First-principles data

With r²SCAN+U, we obtain for AcCu7W8O32 (C2, No. 5) a density of 7.93 g/cm3, an energy above the convex hull of competing phases of 43 meV per atom and a density of states at the Fermi energy of 0.19 per eV per atom.

With r²SCAN+U, we obtain for Ba7ZnFe8As16O44 (Pm, No. 6) a density of 4.59 g/cm3 and an energy above the convex hull of competing phases of 19 meV per atom.

With r²SCAN, we obtain for TiTaFeCoAs2 (P21/m, No. 11) a density of 9.83 g/cm3, an energy above the convex hull of competing phases of 127 meV per atom, a cohesive energy of the solid of 5.15 eV per atom and a density of states at the Fermi energy of 0.50 per eV per atom.

With r²SCAN, we obtain for LiPN2 (I-42d, No. 122) a density of 2.95 g/cm3 and a cohesive energy of the solid of 4.60 eV per atom.

With r²SCAN, we obtain for Ag3BiAl4O12 (Im-3, No. 204) a density of 7.00 g/cm3, an energy above the convex hull of competing phases of 40 meV per atom and a cohesive energy of the solid of 4.82 eV per atom.

Calculations on Y5Si4 (Pnma, No. 62) with r²SCAN yield a density of 4.40 g/cm3, an energy above the convex hull of competing phases of 12 meV per atom, a cohesive energy of the solid of 5.20 eV per atom and a density of states at the Fermi energy of 0.70 per eV per atom. Measurements on Y5Si4 (phase not stated) find a density of 4.51 g/cm³ (X-ray).

With r²SCAN, we obtain for Rh2AlGe (P4/mmm, No. 123) a density of 9.25 g/cm3, an energy above the convex hull of competing phases of 179 meV per atom, a cohesive energy of the solid of 5.27 eV per atom and a density of states at the Fermi energy of 0.41 per eV per atom.

Calculations on CsAlTe2 (C2/m) with r²SCAN+rVV10 yield a density of 4.35 g/cm3, an energy above the convex hull of competing phases of 24 meV per atom and a cohesive energy of the solid of 3.37 eV per atom.

Calculations on Cs3Cu2AlMo4O16 (I-42d) with r²SCAN+U yield a density of 4.33 g/cm3 and an energy above the convex hull of competing phases of 20 meV per atom.

With r²SCAN, we obtain for Cs2NaGdHF5 (P3m1) a density of 4.75 g/cm3, an energy above the convex hull of competing phases of 18 meV per atom and a cohesive energy of the solid of 4.34 eV per atom.

With r²SCAN+rVV10, we obtain for CsCa2NH2 (P-3m1, No. 164) a density of 3.35 g/cm3, an energy above the convex hull of competing phases of 72 meV per atom and a cohesive energy of the solid of 3.13 eV per atom.

With r²SCAN+D4, we obtain for Yb(OH)2 (P-3m1) a density of 6.20 g/cm3 and an energy above the convex hull of competing phases of 145 meV per atom.

Calculations on LiCu4Sn (F-43m, No. 216) with r²SCAN yield a density of 7.61 g/cm3, an energy above the convex hull of competing phases of 38 meV per atom, a cohesive energy of the solid of 3.50 eV per atom and a density of states at the Fermi energy of 0.47 per eV per atom.

With r²SCAN, we obtain for CsC6 (R-3m, No. 166) a density of 2.79 g/cm3, an energy above the convex hull of competing phases of 5 meV per atom, a cohesive energy of the solid of 6.70 eV per atom and a density of states at the Fermi energy of 0.25 per eV per atom.

With r²SCAN, we obtain for Zn4N2BrCl (I-42m, No. 121) a density of 5.03 g/cm3, an energy above the convex hull of competing phases of 105 meV per atom and a cohesive energy of the solid of 2.74 eV per atom.

Calculations on NiAl2TiO6 (R3, No. 146) with r²SCAN+U yield a density of 4.59 g/cm3 and an energy above the convex hull of competing phases of 38 meV per atom.

With r²SCAN+rVV10, we obtain for W4NiSi8P16 (R3m, No. 160) (treated as non-magnetic) a density of 4.84 g/cm3 and a cohesive energy of the solid of 4.89 eV per atom.

With r²SCAN+rVV10, we obtain for CsCu2NbSe2S2 (P-4, No. 81) a density of 3.92 g/cm3, an energy above the convex hull of competing phases of 51 meV per atom and a cohesive energy of the solid of 4.32 eV per atom.

Calculations on Zn2V3O8 (P4332, No. 212) with r²SCAN+U+rVV10 yield a density of 4.81 g/cm3 and an energy above the convex hull of competing phases of 7 meV per atom.

Calculations on CaAl3SiN5 (P21, No. 4) with r²SCAN yield a density of 3.24 g/cm3, an energy above the convex hull of competing phases of 80 meV per atom and a cohesive energy of the solid of 5.64 eV per atom.

With r²SCAN+rVV10, we obtain for NbSe2I2 (C2/m, No. 12) a density of 5.54 g/cm3, an energy above the convex hull of competing phases of -27 meV per atom and a cohesive energy of the solid of 3.69 eV per atom.

With r²SCAN, we obtain for Ti35N36 (P3m1, No. 156) a density of 5.38 g/cm3, an energy above the convex hull of competing phases of 35 meV per atom, a cohesive energy of the solid of 6.63 eV per atom and a density of states at the Fermi energy of 0.40 per eV per atom.

Calculations on RbPt2Zn3 (Cmcm, No. 63) with r²SCAN yield a density of 8.98 g/cm3, an energy above the convex hull of competing phases of -2 meV per atom, a cohesive energy of the solid of 3.23 eV per atom and a density of states at the Fermi energy of 0.24 per eV per atom.

Calculations on CaTa26C27 (Fm-3m, No. 225) with r²SCAN yield a density of 13.92 g/cm3, a cohesive energy of the solid of 8.34 eV per atom and a density of states at the Fermi energy of 0.257 per eV per atom.

With r²SCAN, we obtain for Sc8B8N3Br (P3m1, No. 156) a density of 4.14 g/cm3, an energy above the convex hull of competing phases of 53 meV per atom, a cohesive energy of the solid of 6.16 eV per atom and a density of states at the Fermi energy of 0.25 per eV per atom.

Calculations on AgFeMo2O8 (C2/c, No. 15) with r²SCAN+U yield a density of 4.51 g/cm3 and an energy above the convex hull of competing phases of 8 meV per atom.

Calculations on Na2SbAsO6 (Imma, No. 74) with r²SCAN yield a density of 4.62 g/cm3, an energy above the convex hull of competing phases of 83 meV per atom and a cohesive energy of the solid of 4.10 eV per atom.

With r²SCAN+U, we obtain for Ba2SrLa2Cu2Ti3O15 (Pma2, No. 28) a density of 6.26 g/cm3 and an energy above the convex hull of competing phases of 11 meV per atom.

Calculations on Cs3Ta8Te4Se6S6 (P-6m2) with r²SCAN yield a density of 6.50 g/cm3, an energy above the convex hull of competing phases of 5 meV per atom, a cohesive energy of the solid of 5.08 eV per atom and a density of states at the Fermi energy of 0.31 per eV per atom.

Calculations on Pb2NbSe2 (R3m, No. 160) with r²SCAN+rVV10 yield a density of 8.71 g/cm3, a cohesive energy of the solid of 4.31 eV per atom and a density of states at the Fermi energy of 0.379 per eV per atom.

With r²SCAN, we obtain for Be2TiN2 (P63/mmc, No. 194) a density of 4.13 g/cm3, an energy above the convex hull of competing phases of 86 meV per atom and a cohesive energy of the solid of 5.68 eV per atom.

Calculations on AgIn5Se8 (Pmma) with r²SCAN+rVV10 yield a density of 5.95 g/cm3, an energy above the convex hull of competing phases of -11 meV per atom and a cohesive energy of the solid of 3.35 eV per atom.